Computed values

O6SnTiZn2 [R3] by RPA@r2SCAN (remark: doubtful: it includes the strain energy of another functional's geometry) -> energy relative to the composition-weighted average of ZnTiO3 and ZnSnO3 in their R3c forms 11.90 meV per atom